Simulation summary

At the PBE0@PBE level, the (11-20) ordered Ga0.5Al0.5N surface (P3m1, #156) (7.9 Å thick film) shows an electron affinity of 2.94 eV. According to TPSS, the (111) elemental silicon surface (12.6 Å film with H-terminated surfaces) has an electron affinity of 3.76 eV. At the r2SCAN meta-GGA level, the (100) lanthanum copper oxyselenide surface (P4/nmm, #129) (6.0 Å thick film) shows an electron affinity of 2.11 eV. At the rev-vdW-DF2 level, a two-dimensional (2D) nanosheet of MoSeTe (P-3m1, #164) (3 ML) (remark: doubtful) shows an electron affinity of 4.62 eV. According to PBE0@PBE, the (110) surface of CsKSnCl6 (F-43m) (3.7 Å film) has an electron affinity of 3.39 eV. According to PW91, the (11-20) surface of Cd2SSe (R-3m) (4.0 Å film) has an electron affinity of 4.10 eV. According to DFT (PBE), the (111) fluorite calcium difluoride surface (6.4 Å thick film) has an electron affinity of 1.50 eV. According to WC, the (0001) InGaO3 surface (R-3, #148) (14.3 Å thick film) has an electron affinity of 4.64 eV. At the r2SCAN meta-GGA level, the (111) cubic strontium difluoride surface (Fm-3m, #225) (16.6 Å thick film) shows an electron affinity of 0.83 eV. According to DFT-LDA, the (001) Ba2ZnO3 surface (C2/c, #15) (6.2 Å thick film) has an electron affinity of 1.42 eV. At the HSE06@PBE level, a sheet of CdI2-type MgI2 (P-3m1) (1 layer) shows an electron affinity of 2.39 eV. At the SCAN level, the (001) surface of β-TaNO (P21/c) (5.1 Å film) shows an electron affinity of 4.91 eV.